Calculations on an O atom (neighbours Ga at 1.81 Å (which has 4 O), Zn at 1.92 Å (4 O), Ga at 1.95 Å (5 O)) in a-Ga-Zn-O (cation ratio Ga:Zn = 1:1) (non-defective cell, melt-quench realization 4, spectrum broadened by 1 eV, photon energies calibrated using the experimental ZnO peak) with LAK with a full core hole on r2SCAN geometries (remark: such values missed their lab check; a learned potential made the glass) yield an onset energy of the oxygen K-edge NEXAFS spectrum at the 0.25 Mb level of 532.54 eV, an O K-edge XAS intensity-weighted average energy (IWAE, 528–548 eV) of 539.02 eV, an O K-edge XANES peak energy (peak 1 of 5) of 535.1 eV, an energy of the 2nd of 5 peaks in the O K-edge XANES of 536.7 eV, an energy of the 3rd of 5 peaks in the O K-edge XAS spectrum of 539.2 eV and a X-ray absorption peak energy E$_p$ (O K edge, 4th of 5 peaks) of 544.8 eV.
With r2SCAN with a full core hole, we obtain for an O atom (neighbours Zn at 1.87 Å (which has 3 O), Ga at 1.94 Å (5 O), In at 2.18 Å (6 O), Ga at 2.20 Å (5 O); 2.79 Å from the defect) at an O vacancy (charge +2; the missing O was bonded to 1 Ga and 2 Zn; nearest metals Zn at 2.2 Å, Zn at 2.4 Å, Ga at 2.5 Å, Ga at 2.7 Å and Ga at 2.7 Å) in a-InGaZnO$_4$ model prepared by cooling at 270 K/ps (broadening width 1 eV, energies corrected to reproduce the experimental peak in ZnO) (remark: such values missed their lab check; a learned potential made the glass; includes a lasting rearrangement of the glass) an onset energy of the oxygen K-edge NEXAFS spectrum at the 0.25 Mb level of 532.28 eV, an O K-edge XAS intensity-weighted average energy (IWAE, 528–548 eV) of 538.44 eV, an O K-edge XANES peak energy (peak 1 of 2) of 534.9 eV and an energy of the 2nd of 2 peaks in the O K-edge XANES of 542.0 eV.
Calculations on an O atom (of a hydroxyl; neighbours Ga at 2.04 Å (which has 5 O), In at 2.22 Å (6 O), In at 2.41 Å (6 O); H at 0.972 Å; 0.97 Å from the defect) at interstitial H (charge +1; as a hydroxyl; nearest metals Ga at 2.5 Å, In at 2.6 Å, In at 2.8 Å, In at 3.1 Å and In at 3.3 Å) in amorphous In-Ga-Zn oxide (In:Ga:Zn = 3:2:1) (1 eV broadening, energy scale calibrated to ZnO's measured peak) with LAK with a full core hole on r2SCAN geometries (remark: such values missed their lab check; a learned potential made the glass) yield an onset energy of the oxygen K-edge NEXAFS spectrum at the 0.25 Mb level of 533.49 eV, an O K-edge XAS intensity-weighted average energy (IWAE, 528–548 eV) of 539.23 eV, an O K-edge XANES peak energy (peak 1 of 3) of 535.2 eV, an energy of the 2nd of 3 peaks in the O K-edge XANES of 539.6 eV and an energy of the 3rd of 3 peaks in the O K-edge XAS spectrum of 541.7 eV.
Calculations on an O atom (neighbours Ga at 1.81 Å (which has 4 O), In at 2.08 Å (5 O), In at 2.26 Å (5 O); 2.54 Å from the defect) at an O vacancy (charge 0; the missing O was bonded to 2 In and 1 Ga; nearest metals Ga at 1.5 Å, In at 1.8 Å, In at 2.3 Å, Ga at 3.4 Å and Ga at 3.4 Å) in a-In-Ga-O (cation ratio In:Ga = 1:2) (broadening width 1 eV, energies corrected to reproduce the experimental peak in ZnO) with r2SCAN with a full core hole (remark: such values missed their lab check; a learned potential made the glass) yield an onset energy of the oxygen K-edge NEXAFS spectrum at the 0.25 Mb level of 530.94 eV, an O K-edge XAS intensity-weighted average energy (IWAE, 528–548 eV) of 538.18 eV, an O K-edge XANES peak energy (peak 1 of 3) of 534.1 eV, an energy of the 2nd of 3 peaks in the O K-edge XANES of 536.6 eV and an energy of the 3rd of 3 peaks in the O K-edge XAS spectrum of 540.7 eV.